First-principles data

- ZnNi₆B₃ (space group Cmc2₁, no. 36): r2SCAN avg. Bader vol. (Ni) 10.3 Å3, avg. Bader vol. (Zn) 10.8 Å3, avg. Bader vol. (B) 7.6 Å3
- BiPbRbBr₆ (space group P-31c, no. 163): r2SCAN+rVV10 avg. Bader vol. (Rb) 29.7 Å3, avg. Bader vol. (Pb) 25.6 Å3, avg. Bader vol. (Bi) 22.1 Å3, avg. Bader vol. (Br) 43.6 Å3
- Mn(C₃H₆O)₂(SCN)₂ (space group P-1, no. 2): r2SCAN+rVV10 avg. Bader vol. (N) 18.3 Å3, avg. Bader vol. (H) 6.4 Å3, avg. Bader vol. (Mn) 10.6 Å3, avg. Bader vol. (C) 9.6 Å3, avg. Bader vol. (O) 16.3 Å3, avg. Bader vol. (S) 30.5 Å3
- LiAc6Si2S14 (space group P3): r2SCAN+rVV10 avg. Bader vol. (Li) 3.8 Å3, avg. Bader vol. (Ac) 23.9 Å3, avg. Bader vol. (Si) 5.5 Å3, avg. Bader vol. (S) 29.8 Å3
- Sc5IrBi2 (space group Pnma): r2SCAN avg. Bader vol. (Sc) 13.4 Å3, avg. Bader vol. (Ir) 39.0 Å3, avg. Bader vol. (Bi) 40.6 Å3
- C₆H₁₄Ge₃N₂O₆ (space group P2₁2₁2, no. 18): r2SCAN+rVV10 avg. Bader vol. (N) 11.4 Å3, avg. Bader vol. (H) 5.8 Å3, avg. Bader vol. (Ge) 7.2 Å3, avg. Bader vol. (C) 7.6 Å3, avg. Bader vol. (O) 15.5 Å3
- Ca2Ni12As7 (space group P-6): r2SCAN avg. Bader vol. (Ca) 12.3 Å3, avg. Bader vol. (Ni) 11.8 Å3, avg. Bader vol. (As) 17.1 Å3
- Y4Ir13Si9 (space group Pmmn): r2SCAN avg. Bader vol. (Y) 14.0 Å3, avg. Bader vol. (Ir) 20.4 Å3, avg. Bader vol. (Si) 9.6 Å3
- Ba₃B₁₀O₁₇Br₂ (space group C2/c, no. 15): r2SCAN avg. Bader vol. (Ba) 25.2 Å3, avg. Bader vol. (B) 1.4 Å3, avg. Bader vol. (O) 14.8 Å3, avg. Bader vol. (Br) 42.2 Å3
- PuAgTlTe₃ (space group Cmcm, no. 63): r2SCAN+rVV10 avg. Bader vol. (Tl) 30.5 Å3, avg. Bader vol. (Ag) 21.6 Å3, avg. Bader vol. (Pu) 21.8 Å3, avg. Bader vol. (Te) 38.0 Å3
- AuRh₂Y (space group P4/mmm, no. 123): r2SCAN avg. Bader vol. (Y) 12.7 Å3, avg. Bader vol. (Rh) 17.9 Å3, avg. Bader vol. (Au) 19.9 Å3
- Al₂GaY₈ (space group C2/m, no. 12): r2SCAN avg. Bader vol. (Y) 23.2 Å3, avg. Bader vol. (Ga) 41.0 Å3, avg. Bader vol. (Al) 41.5 Å3